DFT results

According to SevenNet-l3i5 (machine-learned potential), tetragonal SnGeSeTe (space group P4mm, #99) has a bulk modulus of 27 GPa.
According to GGA-PBE, monoclinic KSbSe2 (space group P2/c, #13) (under uniaxial strain of +4.5% in the [001] direction) has an energy relative to the unstrained cell of 6.149 meV/atom and a uniaxial stress, positive in tension of 1.313 GPa.